Simulation summary

According to HSE06, a substitutional Cl impurity at the S site in rhodium bismuth sulfide (RhBiS2) [R-3m, rhombohedral] (on 1 of 14 sublattice sites) has a mean density of states in a window of roughly ±0.4 eV centred on E_F of 0.139 states/eV per atom.
At the PBEsol level, the (10-10) facet of scandium manganese aluminum silicide (Sc3MnAl3Si2) [P-62m, hexagonal] (thickness t = 11.4 Å) (remark: not the ground state) shows a surface energy of 1.7 J/m².